DFT results

RbTh2(PO4)3 (space group C2/c)
functional: r²SCAN
mean Bader charge (Rb): 0.90 e
mean Bader charge (Th): 2.95 e
mean Bader charge (P): 3.87 e
mean Bader charge (O): -1.54 e

cubic Ga2In6PtO8 (space group Fm-3m)
functional: HSE06
theoretical band gap: 1.6 eV

tetragonal Co9WTa2 (space group P4/mmm)
functional: r²SCAN
resistivity times mean free path along worst axis: 23.3 ×10⁻¹⁶ Ω m²
spin polarisation of current: -25 %

tetragonal PdCa2 (space group I4/mcm)
functional: r²SCAN
reflectance (450 nm): 41 %
reflectance (550 nm): 64 %
reflectance (633 nm): 74 %
reflectance (650 nm): 75 %